Calculated properties

compound & symmetry & theory & remark & In$_{3}$GaTe$_{3}$Se–Al$_{3}$GaTe$_{3}$Se mixing energy (Immm endmembers as reference) [meV per atom] \\
\hline
AlIn$_{2}$GaTe$_{3}$Se & Immm, #71 & optB86b-vdW & doubtful: it includes the strain energy of another functional's geometry & 20.82 \\